{"formula": "YNiIn", "sg": "P-62m", "case": "+3% biaxial strain in the (10-10) plane", "xc": "OFR2", "electronic density of states near the Fermi level (within about 0.2 eV) [states/eV per atom]": 0.803}
{"formula": "V2NiRu7Si6", "sg": "Fmm2", "xc": "MACE-MPA-0 (machine-learned potential)", "atomic volume [Å³ per atom]": 12.7}
{"formula": "hexagonal ordered Cs2RbSb0.5P0.5", "sg": "P-6m2", "case": "at the lattice parameters of Cs4K2SbP", "xc": "r²SCAN", "Voigt–Reuss–Hill shear modulus [GPa]": 5.63, "VRH Young's modulus [GPa]": 14.86, "elastic stiffness coefficient c11 [GPa]": 24.41, "elastic stiffness coefficient c12 [GPa]": 13.91, "elastic stiffness coefficient c13 [GPa]": 6.70}
{"formula": "Cd2Pb3Sn3S8", "sg": "Pmm2", "case": "+1.5% uniaxial strain along [100], other dimensions held", "xc": "SevenNet-l3i5 (machine-learned potential)", "strain energy E_s [meV atom⁻¹]": 1.245, "σ (uniaxial, tension positive) [GPa]": 1.061}